ωB97M-V//ωB97X-D3(BJ) predicts that SnCl⁺ → Sn⁺ + Cl in the gas phase (remark: not checked against measurements) has a 0 K dissociation energy of 3.77 eV. ωB97M-V//ωB97X-D3(BJ) gives bond cleavage in gaseous SOCl⁻ yielding SO⁻ and a neutral Cl atom (remark: not checked against measurements; a ground state's spin is unsure) a 0 K dissociation energy of 3.06 eV. ωB97M-V//ωB97X-D3(BJ) gives the gas-phase reaction Mo(OH)⁺ → Mo + OH⁺ (remark: not checked against measurements) a 0 K dissociation energy of 9.20 eV. ωB97M-V//ωB97X-D3(BJ) gives the gas-phase dissociation HfCp(OH)3⁻ → HfCp(OH)2 + OH⁻ (remark: not checked against measurements; the ion is at best metastable) a 0 K dissociation energy of 2.86 eV.